Calculated properties

HSE06 gives In₃Al₆BC₂ (space group C2/m, no. 12) (remark: doubtful: the cell and its end members may not have kept one structure) an alloy formation enthalpy from the R3̄m parent compounds InAl₂C and InAl₂B of 3.758 meV/atom.